First-principles data

According to TASK, Al on Si's site near the interface of Si3N4 on the polar faces of Al0.25Ga0.75N (1.7 Å into the amorphous Si3N4 from interface 1, the metal face, (0001), of Al0.25Ga0.75N against Si3N4, at a site bonded to 4 N) (remark: one site in one model; one charge is only metastable; the glass itself may hold the carrier; the same calculation in HSE06 missed its lab check) has a thermodynamic charge-state transition energy (0/-1) from the valence band top of Al₀.₂₅Ga₀.₇₅N of 0.44 eV.

At the HISS level, H_i near the SiO₂/Al₀.₂₅Ga₀.₇₅N interface, both polar faces of Al₀.₂₅Ga₀.₇₅N (N-face (000-1) Al₀.₂₅Ga₀.₇₅N against a-SiO₂, interface 2, 3.6 Å into the amorphous side, neighbours 1 O (charge +1) or 1 Ga (charge -1)) (remark: one site in one model; includes a wider rearrangement of the stack; the same calculation in HSE06 missed its lab check) shows a thermodynamic charge-state transition energy (+1/-1) from the valence band top of Al₀.₂₅Ga₀.₇₅N of 3.78 eV.